First-principles data

compound  system  method  remark  ΔBE(O 1s) relative to the O mean in the defect-free film [eV]
InGaZnO4 in a low-density amorphous state at 5.53 g/cm³  O atom (neighbours Ga at 1.83 Å (which has 4 O), In at 2.13 Å (5 O), In at 2.13 Å (5 O)), quenched sample no. 4, free of defects  HSE06 ΔSCF on r²SCAN geometries  not checked against measurements; a learned potential made the glass  -0.35